Simulation summary

B adatom on the ferromagnetic Ni(111) surface, 2.1 B atoms/nm², most stable site by rev-vdW-DF2 => vertical position of B above the clean surface's outermost atoms 1.14 Å, nearest B–Ni separation 1.86 Å, B Bader charge 0.15 e, net change in the slab magnetic moment -1.5 μ_B
transition state for diffusion of B into the N-terminated ε-TaN(10-11) surface, 1.2 B atoms/nm², between its most stable site up to 2.15 Å deep and that 2.15 to 4.3 Å deep by rev-vdW-DF2 (remark: the saddle leads to a state with a displaced host atom) => vertical position of B above the clean surface's outermost atoms -3.51 Å, nearest B–N separation 1.56 Å, nearest B–Ta separation 2.04 Å, B Bader charge -0.21 e